Calculated properties

LiCoNiGe (space group F$\bar{4}$3m, cubic) by OFR2 → density of states within about 0.4 eV of the Fermi level 0.535 states/eV per atom
Cu4S3O (space group I-42m) by r²SCAN+D4 → density of states within about 0.4 eV of the Fermi level 0.425 states/eV per atom, energy of mixing from CuO and CuS in the P42/mmc structure 60.94 meV/atom
MgZn3Zr4Rh4 (space group I4mm), -1.6% uniaxial strain along [001] by HSE06 → density of states within about 0.4 eV of the Fermi level 0.445 states/eV per atom, energy relative to the unstrained cell 1.651 meV/atom, uniaxial stress, positive in tension -2.168 GPa
Fe$_{2}$Co$_{4}$AlGaC$_{2}$ (space group I4/mmm, tetragonal) by r²SCAN+rVV10 → density of states within about 0.4 eV of the Fermi level 0.566 states/eV per atom, spin polarisation near the Fermi level -33.22 %, largest spin moment on one atom 2.128 μB
In$_{3}$AlGa$_{2}$P$_{6}$ (space group C2/m, monoclinic) by HSE06 → density of states within about 0.4 eV of the Fermi level 0.399 states/eV per atom, highest zone-centre vibration of the computed cell 282.5 cm⁻¹
Al$_{2}$PN (space group P4/mmm, tetragonal) by TM → density of states within about 0.4 eV of the Fermi level 0.161 states/eV per atom
Zr$_{2}$Pt$_{2}$S$_{2}$Te$_{3}$Se$_{3}$ (space group Cm, monoclinic) by r2SCAN → density of states within about 0.4 eV of the Fermi level 0.196 states/eV per atom
beta-yttrium trialuminide (space group R$\bar{3}$m, rhombohedral) by HSE06 → density of states within about 0.4 eV of the Fermi level 0.289 states/eV per atom
La3Zn2Sn2 (space group Immm) by PBEsol → density of states within about 0.4 eV of the Fermi level 0.881 states/eV per atom, shear modulus (Hill average) 27.65 GPa, Young's modulus (Hill average) 71.74 GPa, Poisson's ratio (Hill average) 0.297, longitudinal speed of sound in a polycrystal 3.755 km/s, transverse speed of sound in a polycrystal 2.018 km/s
Zr$_{2}$HfNbSe$_{8}$ (space group C2/m, monoclinic), +1% equibiaxial strain in (100) by LDA → density of states within about 0.4 eV of the Fermi level 0.371 states/eV per atom
Cd$_{2}$GeSn$_{3}$Se$_{6}$ (space group C2/m, monoclinic) by LDA → density of states within about 0.4 eV of the Fermi level 0.183 states/eV per atom
Hg$_{3}$PtSn$_{8}$ (space group Pm$\bar{3}$m, cubic), using the Zn$_{3}$PtSn$_{8}$ cell parameters by r²SCAN+SOC (remark: doubtful) → density of states within about 0.4 eV of the Fermi level 0.465 states/eV per atom
Y$_{2}$MnRe$_{3}$Al$_{4}$C$_{2}$ (space group Fmmm, orthorhombic) by r²SCAN+rVV10 → density of states within about 0.4 eV of the Fermi level 0.431 states/eV per atom, spin polarisation near the Fermi level -9.72 %, largest spin moment on one atom 2.386 μB
TaNbAu$_{3}$ (space group Cmcm, orthorhombic) by TASK → density of states within about 0.4 eV of the Fermi level 0.587 states/eV per atom
Mo$_{2}$Ru$_{2}$CoIrSi$_{6}$ (space group Fmm2, orthorhombic) by HISS → density of states within about 0.4 eV of the Fermi level 0.292 states/eV per atom, energy of mixing from MoRuCoSi3 and MoRuIrSi3 in the Pmm2 structure -0.029 meV/atom
Cu$_{4}$Ag (space group C2/m, monoclinic) by r2SCAN → density of states within about 0.4 eV of the Fermi level 0.287 states/eV per atom, highest zone-centre vibration of the computed cell 243.9 cm⁻¹
NiAg$_{4}$ (space group I4/m, tetragonal) by LDA → density of states within about 0.4 eV of the Fermi level 0.630 states/eV per atom
ordered Zr$_{0.5}$Ti$_{0.5}$Se$_{2}$ (space group P2/m, monoclinic) by rVV10 → density of states within about 0.4 eV of the Fermi level 0.299 states/eV per atom, highest zone-centre vibration of the computed cell 263.7 cm⁻¹
SrAg$_{5}$ (space group F$\bar{4}$3m, cubic) by MS-B86bl → density of states within about 0.4 eV of the Fermi level 0.430 states/eV per atom
Y$_{3}$Hg$_{2}$In (space group P4/mmm, tetragonal) by LDA → density of states within about 0.4 eV of the Fermi level 0.838 states/eV per atom
1T-PdSe2 (space group P-3m1) by r²SCAN+D3(BJ) → density of states within about 0.4 eV of the Fermi level 0.371 states/eV per atom
Sr$_{2}$Ag$_{6}$AlGa$_{3}$ (space group P$\bar{6}$m2, hexagonal) by r²SCAN+SOC (remark: doubtful) → density of states within about 0.4 eV of the Fermi level 0.407 states/eV per atom
Ti3Si3Mo2Ru4 (space group I4/mmm) by HSE06 → density of states within about 0.4 eV of the Fermi level 0.373 states/eV per atom, highest zone-centre vibration of the computed cell 425.2 cm⁻¹
TaNb2C2 (space group C2/m) by r2SCAN → density of states within about 0.4 eV of the Fermi level 0.372 states/eV per atom